Calculated properties

Task: estimate the OFR2 result for CrMoP<sub>2</sub> (space group P-6m2, hexagonal) (P-6m2 order with 12% unlike pairs).
Answer: mean density of states in a window of roughly ±0.4 eV centred on E<sub>F</sub> 0.535 states/eV per atom

Task: estimate the LDA result for Fe<sub>5</sub>PdNi<sub>6</sub> (space group Cmmm, orthorhombic) (-4.5% uniaxial strain along [100]).
Answer: mean density of states in a window of roughly ±0.4 eV centred on E<sub>F</sub> 0.965 states/eV per atom, degree of spin polarisation around E<sub>F</sub> -35.28 % and maximum site-projected spin moment 2.683 Bohr magnetons